crystal; space group; method; remark; result
TaSi; Immm; r2SCAN; -; E_f -0.49 eV atom⁻¹
GdMn2Ge2; #139; r2SCAN; -; volume per atom 18.4 Å³/atom
Ag16Cu8PdP7Se32; #1; r2SCAN; -; "site magnetic moment (max.) 0.15 μB; magnetic polarization J 0.00 T; ferromagnetic stabilization energy relative to the lowest competing magnetic order -6 meV per magnetic atom"
Ag24FeSb7O32; #1; HSEsol; the magnetic order is undecided; magnetization M 0.05 μB per atom